Calculations on Cu on Sn's site in Al4SnO7 in Pmn21 with r2SCAN, against HSE06's band edges yield an acceptor level above the VBM of 1.77 eV and a distance of the deepest charge transition level from the closer band edge of 1.77 eV.
With r2SCAN, we obtain for kesterite-type copper zinc germanium sulfide a ρ of 4.41 g/cm3, a ΔE vs. competing phases of -6 meV atom⁻¹ and a crystal binding energy relative to isolated atoms of 3.69 eV per atom. Measurements on Cu2ZnGeS4 (orthorhombic, Pmn21) find a density of 4.34 g/cm³ (experimental density).
With the RPA on parting layers (on PBEsol's orbitals, with vdW-DF-cx's spacing and relaxation), we obtain for Sr3Bi2Te2S4 in R-3m a RPA interlayer binding energy of 16.2 meV Å⁻².
With r2SCAN, we obtain for FeNi2B in No. 62 a volume of 9.5 Å³ per atom.
With PBEsol, we obtain for the Zr5N2 (3 1 1) surface in No. 15 a surface energy of 2.22 J m-2.
With r2SCAN+rVV10, we obtain for KNH2 (potassium amide) in No. 11 an E_f of -0.45 eV per atom. Measurements on it find a formation enthalpy of -128.9 kJ/mol (single crystal, 298 K).
Calculations on Sr3SiO5 (tristrontium silicate) in No. 140 with r2SCAN+rVV10 yield an E_f of -3.28 eV per atom.
Calculations on K2U3Te4O18 in P-1 with HSE06 yield a volume of 16.4 Å³ per atom.
With r2SCAN+rVV10, we obtain for Ti3Te2 in I4/mmm a max. atomic moment of 0.94 μ_B, a saturation magnetization of 0.00 T, an absolute spin polarisation at the Fermi level of 0.00 % and an energy change from FM to the most stable non-FM ordering of -45.8 meV per magnetic atom.
With r2SCAN, we obtain for Sr2MnHfO6 in No. 87 a total magnetic moment per atom of 0.00 μB/atom.
Calculations on Nb6PtAu in No. 200 with a learned potential, on slabs that it relaxed and DFT didn't yield an area-weighted surface energy of the Wulff shape (MLIP-relaxed slabs, no DFT relaxation) of 2.80 J m-2, a surface area share of the dominant form in the equilibrium morphology (slabs relaxed by ML potential, not DFT) of 49 %, a Wulff shape flatness (MLIP-relaxed slabs, no DFT relaxation) of 1, an equilibrium crystal shape (ECS) elongation from MLFF-relaxed slabs without DFT relaxation of 1 and an ECS sphericity from MLFF-relaxed slabs without DFT relaxation of 0.98.
Calculations on Cs8K8Pb15TcCl48 in No. 1 with r2SCAN+rVV10 yield a ρ of 3.99 g/cm3, a ΔE vs. competing phases of 51 meV atom⁻¹ and a crystal binding energy relative to isolated atoms of 3.38 eV per atom.
With r2SCAN, we obtain for ordered Mg0.5Cd0.25Zn0.25O in No. 121 a volume of 12.8 Å³ per atom.
Calculations on V(O)× in rock salt barium oxide with r2SCAN+rVV10 yield a net moment change per monovacancy (ΔM_vac) of 1.03 μ_B.
Calculations on Zr4AlN2 in No. 63 with HSE06 yield a calculated band gap of 0.00 eV.
With r2SCAN+U, we obtain for FeIn11Mo12O48 in No. 65 (remark: the magnetic order is undecided) a max. atomic moment of 4.03 μ_B, a saturation magnetization of 0.09 T and an energy change from FM to the most stable non-FM ordering of -8 meV per magnetic atom.